Simulation summary

AlF3 adsorbed on Al-terminated Ni2Al3(10-11); detailed balance with unit sticking on r2SCAN+rVV10//rev-vdW-DF2 (remark: the same calculation in rev-vdW-DF2 missed its lab check on binding energies); log10 of the thermal desorption rate constant k_des in s⁻¹ at 200 °C -12.8; log10 of the thermal desorption rate constant k_des in s⁻¹ at 300 °C -7.7; log10 of the thermal desorption rate constant k_des in s⁻¹ at 400 °C -4.1
Cu(hfac)2 adsorbed on Al/Cu-terminated η2-CuAl(001) (axes b < c < a), hfac: hexafluoroacetylacetonate; detailed balance with unit sticking on RPBE//rev-vdW-DF2 (remark: the same calculation in rev-vdW-DF2 missed its lab check on binding energies); log10 of the thermal desorption rate constant k_des in s⁻¹ at 200 °C -8.3; log10 of the thermal desorption rate constant k_des in s⁻¹ at 300 °C -3.5; log10 of the thermal desorption rate constant k_des in s⁻¹ at 400 °C -0.2
AlCl2(CH3CH(CH2)CH3) adsorbed on Al-terminated D0₂₃-ZrAl3(110); detailed balance with unit sticking on r2SCAN+rVV10//rev-vdW-DF2 (remark: the same calculation in rev-vdW-DF2 missed its lab check on binding energies); log10 of the thermal desorption rate constant k_des in s⁻¹ at 200 °C -4.6; log10 of the thermal desorption rate constant k_des in s⁻¹ at 300 °C -0.7; log10 of the thermal desorption rate constant k_des in s⁻¹ at 400 °C 2.0